| crystal | space group | functional | electron mass (at 12° from the normal to the bc plane) [m_e] | electron mass (along b) [m_e] | electron mass (at 12° from c) [m_e] |
|---|---|---|---|---|---|
| Sn2ZnF6 | C2/m, No. 12 | r2SCAN+rVV10 | 0.52 | 0.71 | 2.5 |